Computed values

At the hybrid DFT (HSE06) level, BiInSe₂ (space group P6₃/mmc) (remark: without spin-orbit coupling) shows a computed bandgap of 0.00 eV.

At the r2SCANh level, K₂W₂O₇ (space group P2₁/c) shows a computed bandgap of 3.70 eV.